Computed values

1. a single Ir adatom at a B step (with a triangular microfacet) of fcc Co(111): transition-state theory on r²SCAN+rVV10 with RPBE's prefactor (remark: this method missed its lab check on barriers; the adatom is metastable, as it's lower once it enters or rearranges the surface) rate per path of hopping along the step's foot (25 °C) 290000 s⁻¹, rate per path of hopping along the step's foot (100 °C) 6.6e+06 s⁻¹, rate per path of hopping along the step's foot (250 °C) 2.3e+08 s⁻¹, rate per path of hopping along the step's foot (400 °C) 1.6e+09 s⁻¹
2. adsorbed Ta monomer at a type-B step (triangular microfacet) on Hf(0001): transition-state theory on RPBE with PBEsol's prefactor (remark: the same calculation in r2SCAN+rVV10 missed its lab check on barriers; the adatom is metastable, as it's lower once it enters or rearranges the surface; only a scale, as the barrier is under 3 kT) rate per path of hopping along the step's foot (250 °C) 1e+11 s⁻¹, rate per path of hopping along the step's foot (400 °C) 2e+11 s⁻¹
3. adsorbed Pd monomer at a type-B step (triangular microfacet) on Al(111): transition-state theory on PBEsol with r²SCAN+rVV10's prefactor (remark: the same calculation in r2SCAN+rVV10 missed its lab check on barriers; the adatom is metastable, as it's lower once it enters or rearranges the surface) rate per path of hopping along the step's foot (25 °C) 210 s⁻¹, rate per path of hopping along the step's foot (100 °C) 22000 s⁻¹, rate per path of hopping along the step's foot (250 °C) 4.4e+06 s⁻¹, rate per path of hopping along the step's foot (400 °C) 8.3e+07 s⁻¹
4. single cobalt adatom at an A-type step, with its square microfacet, on Mg(0001): transition-state theory on RPBE with r²SCAN+rVV10's prefactor (remark: the same calculation in r2SCAN+rVV10 missed its lab check on barriers; the adatom is metastable, as it's lower once it enters or rearranges the surface) rate per path of hopping along the step's foot (25 °C) 2500 s⁻¹, rate per path of hopping along the step's foot (100 °C) 170000 s⁻¹, rate per path of hopping along the step's foot (250 °C) 2.2e+07 s⁻¹, rate per path of hopping along the step's foot (400 °C) 3.2e+08 s⁻¹
5. single antimony adatom at an A-type step, with its square microfacet, on Ag(111): transition-state theory on PBEsol with r²SCAN+rVV10's prefactor (remark: the same calculation in r2SCAN+rVV10 missed its lab check on barriers) rate per path of hopping along the step's foot (25 °C) 120000 s⁻¹, rate per path of hopping along the step's foot (100 °C) 3.6e+06 s⁻¹, rate per path of hopping along the step's foot (250 °C) 1.7e+08 s⁻¹, rate per path of hopping along the step's foot (400 °C) 1.4e+09 s⁻¹
6. isolated Pd adatom at a close-packed step edge of Mo(110): transition-state theory on RPBE with r²SCAN+rVV10's prefactor (remark: the same calculation in r2SCAN+rVV10 missed its lab check on barriers) rate per path of hopping along the step's foot (25 °C) 5.2e+07 s⁻¹, rate per path of hopping along the step's foot (100 °C) 4.2e+08 s⁻¹, rate per path of hopping along the step's foot (250 °C) 4.7e+09 s⁻¹, rate per path of hopping along the step's foot (400 °C) 1.8e+10 s⁻¹
7. isolated Mg adatom at a close-packed step edge of W(110): transition-state theory on r²SCAN+rVV10 (remark: this method missed its lab check on barriers; the slab's magnetism may be an artefact) rate per path of hopping along the step's foot (25 °C) 7.5e+07 s⁻¹, rate per path of hopping along the step's foot (100 °C) 6.5e+08 s⁻¹, rate per path of hopping along the step's foot (250 °C) 7.5e+09 s⁻¹, rate per path of hopping along the step's foot (400 °C) 2.9e+10 s⁻¹
8. isolated Pd adatom at a close-packed step edge of Pt(100): transition-state theory on PBEsol with r²SCAN+rVV10's prefactor (remark: the same calculation in r2SCAN+rVV10 missed its lab check on barriers) rate per path of hopping along the step's foot (25 °C) 490 s⁻¹, rate per path of hopping along the step's foot (100 °C) 48000 s⁻¹, rate per path of hopping along the step's foot (250 °C) 9e+06 s⁻¹, rate per path of hopping along the step's foot (400 °C) 1.6e+08 s⁻¹